Computed values

DFT (PBEsol) run on InNaO (P4/mmm) finished: density = 5.127 g/cm³, mean distance to the nearest neighbour = 2.271 Å, lattice constant a = 3.347 Å, lattice constant c = 4.446 Å, mean distance from the Na site to its 4 nearest neighbours = 2.367 Å